formula; space group; case; theory; volume [Å³ per atom]
TaRu2Ag; #225; under 20 GPa; PBE; 14.6